Simulation summary

- amorphous SiO2 with 4.1 OH/nm², reaction O-H* + O-Co(iPr-amd)* → (O)2Co* + HiPr-amd (later ligand exchange; following O-H* + Co(iPr-amd)2 → O-Co(iPr-amd)* + HiPr-amd; the grafted Co is bonded to one O of the surface; iPr-amd = N,N'-diisopropylacetamidinato), 1.45 nm² surface cell: HSE06-D3(BJ)//r²SCAN+rVV10 (remark: not checked against measurements; its electronic state is in doubt; may be largely strain; one patch of a glass that a learned potential made; the initial surface has a lower form; the reference surface isn't in its lowest form) reaction energy including product desorption 1.18 eV, reaction energy, final state = products on the surface before desorption -1.22 eV
- (110)-oriented silicon in which every top surface atom carries one H atom, etch step (*Si)(*SiH)2SiH + F(g) → (*Si)(*SiH)2Si• + HF(g) (F• taking H), 1.25 nm² surface cell: HSE06-D3(BJ)//r²SCAN+rVV10 (remark: not checked against measurements) reaction energy from separated reactants to separated products -2.50 eV, adsorbed product complex energy with respect to the isolated reactants -2.68 eV, E_des of the gaseous product 0.18 eV
- reaction Al(dmap)I* → AlI* + dmap* on Al-terminated Ni2Al3(10-11), dmap: 1-dimethylamino-2-propoxide: rev-vdW-DF2 (remark: this method puts whole depositions too far uphill) reaction energy with each species adsorbed separately 0.01 eV
- reaction MoCp2* → Mo(cyclo[CCHCHCHCH])(Cp)* + H* on Mo(111): RPBE//rev-vdW-DF2 (remark: this method puts whole depositions too far uphill; an adsorbate's ring lies on the surface, and has nearly left its metal) reaction energy with each species adsorbed separately -0.38 eV
- conversion of adsorbed CH3CH2I to adsorbed CH2CH2I plus adsorbed hydrogen on Rh(111) covered beforehand by 1.3 hfac per nm², 1.57 nm² cell, hfac: hexafluoroacetylacetonate: optB88-vdW//rev-vdW-DF2 (remark: not checked against measurements; an adsorbed state may be short-lived) reaction energy with each species adsorbed separately 0.27 eV
- cleavage of Si3H8* into SiH3SiHSiH3* + H* on a NbSi2(10-12) slab terminated by Si and pre-covered by 7.8 CH3 per nm², surface cell area 1.53 nm²: rev-vdW-DF2 (remark: not checked against measurements; the surface itself rearranges; it may split as it lands; the layer rearranges into a higher form than its reference, and a lower one may exist; an adsorbed state may be short-lived; may include a further rebuilding of the surface) reaction energy with each species adsorbed separately 0.50 eV
- reaction Al(Me-amd)Cl2* → Al(Me-amd)Cl* + Cl* on Al-terminated NiAl(100), Me-amd: N,N'-dimethylacetamidinate: optB88-vdW//rev-vdW-DF2 (remark: this method puts whole depositions too far uphill) reaction energy with each species adsorbed separately -0.10 eV
- decomposition of adsorbed tetramethylethylenediamine into CH3N(CH3)CH2CHN(CH3)CH3* and H* on Co/Si-terminated CoSi2(110), tmeda: tetramethylethylenediamine: r²SCAN+rVV10//rev-vdW-DF2 (remark: not checked against measurements) reaction energy with each species adsorbed separately -0.51 eV
- Ge(001)-(2×1) with all other surface sites capped by Cl, reaction F* + H* → HF(g) (recombinative desorption) at the two atoms of one dimer (Ge-F and Sn-H), 2.56 nm² surface cell: r²SCAN+rVV10 (remark: not checked against measurements) reaction energy including product desorption 1.20 eV, reaction energy, final state = products on the surface before desorption 0.56 eV, energy required to desorb the gaseous product 0.64 eV
- CCHCHCO* dissociation to CCHCHC* + O* at the (111) surface of platinum: optB88-vdW//rev-vdW-DF2 (remark: not checked against measurements) reaction energy with each species adsorbed separately 1.03 eV
- adsorbate-free InN(11-20), reaction SiH4(g) → SiH3* + H* (dissociative adsorption; SiH3 goes to the N atom and H to the In atom) at two bonded surface atoms (bare In and bare N), 1.40 nm² surface cell: r²SCAN+rVV10 (remark: not checked against measurements) energy of reaction, from isolated reactants to product -2.16 eV
- Al(N(CH3)2)2I* → Al(N(CH3)2)2* + I* on the Al-terminated D0₂₃ ZrAl3(110) surface: r²SCAN+rVV10//rev-vdW-DF2 (remark: this method puts whole depositions too far uphill) reaction energy with each species adsorbed separately -0.05 eV
- the reaction WF6* + Al* → WF5* + AlF* on W(110): optB88-vdW//rev-vdW-DF2 (remark: this method puts whole depositions too far uphill; an adsorbed state has a lower form, perhaps behind a barrier) reaction energy with each species adsorbed separately -2.67 eV
- reaction Al(C2H5)(Cp)* → Al(C2H5)* + (Cp)* on Al/Ru-terminated RuAl(110): optB88-vdW//rev-vdW-DF2 (remark: this method puts whole depositions too far uphill; an adsorbate's ring lies on the surface, and has nearly left its metal) reaction energy with each species adsorbed separately -0.28 eV
- the reaction Ti(CH3NCH2)* → Ti* + CH3NCH2* on Si/Ti-terminated C54-TiSi2(131) (axes a < b < c): optB88-vdW//rev-vdW-DF2 (remark: this method puts whole depositions too far uphill) reaction energy with each species adsorbed separately 0.38 eV
- the reaction CpH* → (Cp)* + H* on Si-terminated HfSi(210) (axes b < c < a): RPBE//rev-vdW-DF2 (remark: not checked against measurements) reaction energy with each species adsorbed separately -0.77 eV
- NH3* → NH2* + H* on Ru(0001) precovered with 6.9 Cl/nm², surface cell area 1.02 nm²: optB88-vdW//rev-vdW-DF2 (remark: not checked against measurements) reaction energy with each species adsorbed separately 0.79 eV
- the reaction SiI3OC(CH3)(CHC(CH3)(O))* → SiI2OC(CH3)(CHC(CH3)(O))* + I* on Ni/Si-terminated NiSi(010) (axes b < a < c): r²SCAN+rVV10//rev-vdW-DF2 (remark: not checked against measurements; a lower, chelated state may have been missed) reaction energy with each species adsorbed separately -1.53 eV
- Cu(111) clean surface, reaction Co(C5H5)(CO)* → Co(C5H5)* + CO* (further dissociation; following CoCp(CO)2 → Co(C5H5)(CO)* + CO*; the grafted Co is bonded to three Cu of the surface), 0.88 nm² surface cell: r²SCAN+rVV10 (remark: not checked against measurements) reaction energy (ΔE_rxn) 0.61 eV, reaction energy into the product at the optimal site identified 0.55 eV
- Ge(100) 2×1 with both atoms of every dimer bearing one H, etch step H(g) → H (on its neighbour Ge), with the surface's Ge-Ge parted (the first reaction of H• near the Ge-Ge back bond of (*Ge)2(*GeH)GeH), 1.28 nm² surface cell: HSE06-D3(BJ)//r²SCAN+rVV10 with a ωB97M-V cluster correction (remark: not checked against measurements) reaction energy referenced to the separated reactants -1.01 eV
- *CCCH2O + *O → *CCCHO + *OH on Ir(100): optB88-vdW//rev-vdW-DF2 (remark: not checked against measurements) reaction energy with each species adsorbed separately -0.34 eV
- La2O3 in the amorphous state, reaction La-O + NH3 → La-NH2 + H-O of one molecule with one La-O bond, lowest of all such bonds tested: r²SCAN on r²SCAN+rVV10 geometries (remark: the same calculation in r2SCAN+rVV10 missed its lab check on reaction energies; a learned potential made the glass; the search is unsure in glasses with a metal; the attacked bond doesn't fully break) ΔrE relative to the infinitely separated molecule and glass, negative if exoergic -0.63 eV
- amorphous Si40C44H60 (SiC:H, [H] = 42 at.%), reaction Si-CH3 + H2S → Si-SH + CH4 of one molecule with one Si-CH3 bond, at a representative 1.88 Å Si–C bond, with the attacked Si coordinated by 4 C, and the leaving C by 3 H and 1 Si at 106°, 108° and 120° to that bond: r²SCAN on r²SCAN+rVV10 geometries (remark: the same calculation in r2SCAN+rVV10 missed its lab check on reaction energies; the glass is a bond-switching model) ΔEr (free gas + empty glass → reacted glass + free gaseous byproduct, < 0 if favorable) -0.81 eV
- 2×1-reconstructed Si(001) surface with its top layer of Ge, otherwise clean, reaction CH2* → CH* + H* (decomposition of an adsorbed fragment; the group's H moves to a surface Ge atom that is two bonds from its site) bridging the two atoms of one dimer (Ge and Ge), 2.36 nm² supercell: rev-vdW-DF2//r²SCAN+rVV10 (remark: not checked against measurements) reaction energy ΔE 1.26 eV, reaction energy (to the product, at the best site found) 1.12 eV